We ran r²SCAN on the PdCoGe (100) surface [P4/nmm, #129] (5.4 Å film) (remark: doubtful: it includes the strain energy of another functional's geometry) and found that its surface energy σ is 1.56 J m⁻².
We ran SevenNet-l3i5 (machine-learned potential) on the Ga₃Os (001) surface [P4₂/mnm, #136] (16.9 Å film) and found that its surface energy σ is 0.97 J m⁻².
When the (001) surface of NbAl12 [Im-3] (3.8 Å film) is calculated with PBEsol, the surface energy σ is 1.31 J m⁻².
When the δ-tungsten mononitride (112̄0) surface [P6̄m2, #187] (10.0 Å film) is calculated with optB86b-vdW (remark: doubtful: it includes the strain energy of another functional's geometry), the surface energy σ is 2.19 J m⁻².
When the Ga₃Lu (111) surface [Pm3̄m, #221] (9.6 Å film) is calculated with PBEsol, the surface energy σ is 1.12 J m⁻².
We ran PBE on the double perovskite TiLa₂MgO₆ (010) surface (5.6 Å film) (remark: doubtful: it includes the strain energy of another functional's geometry) and found that its surface energy σ is 1.01 J m⁻².
We ran LDA on the CuPt-type GaInAs₂ (112̄0) surface (4.2 Å film) (remark: doubtful: it includes the strain energy of another functional's geometry) and found that its surface energy σ is 0.56 J m⁻².
We ran PBEsol on the (11-20) surface of wurtzite ZnTe [P63mc] (8.5 Å film) and found that its surface energy σ is 0.29 J m⁻². In the lab, ZnTe (F-43m) shows a surface energy of 0.56 J/m² ((110) face, fracture energy, fracture experiments).
When a (110)-oriented surface of hawleyite (cadmium monosulfide) (10.3 Å film) is calculated with PET-OMat-S (machine-learned potential), the surface energy σ is 0.36 J m⁻².
When the rhombohedral elemental antimony (0001) surface (18.4 Å film) is calculated with LDA, the surface energy σ is 0.36 J m⁻².
When the aluminium diboride (112̄0) surface [P6/mmm, #191] (9.0 Å film) is calculated with rev-vdW-DF2 (remark: doubtful: it includes the strain energy of another functional's geometry), the surface energy σ is 2.24 J m⁻².
We ran PBE on the GeSiO₄ (110) surface [I4₁md, #109] (4.3 Å film) (remark: doubtful: it includes the strain energy of another functional's geometry) and found that its surface energy σ is 0.74 J m⁻².